Computed values

cubic mercury dichloride (No. 225) by DFT-LDA => density of states within about 0.2 eV of the Fermi level 0.224 states/eV per atom, mean Fermi velocity 1.976 10⁵ m/s
tetragonal La2O2PdSb2Zn (No. 115) by LAK => density of states within about 0.2 eV of the Fermi level 0.243 states/eV per atom
L10 RhV, +1% axial strain in the [100] direction by DFT-LDA => density of states within about 0.2 eV of the Fermi level 1.071 states/eV per atom, mean Fermi velocity 4.475 10⁵ m/s, energy relative to the unstrained cell 1.446 meV/atom, uniaxial stress, positive in tension 3.427 GPa
trigonal C2N2TiW3 (No. 156), keeping the CrW3C2N2 lattice by HSE => density of states within about 0.2 eV of the Fermi level 0.201 states/eV per atom, spin polarisation near the Fermi level -2.89 %, largest spin moment on one atom 0.497 μB
tetragonal Ta8Zn (No. 139) by GGA-PBEsol => density of states within about 0.2 eV of the Fermi level 0.948 states/eV per atom
SrSnS3 (Pm-3m) by HSE => density of states within about 0.2 eV of the Fermi level 0.276 states/eV per atom
rhombohedral Cd3Se5SnZn (No. 160) by mTASK => density of states within about 0.2 eV of the Fermi level 0.099 states/eV per atom
rhombohedral CCdCr2 (No. 160), keeping the Cr2AlC lattice by DFT-LDA => density of states within about 0.2 eV of the Fermi level 0.985 states/eV per atom, mean Fermi velocity 2.196 10⁵ m/s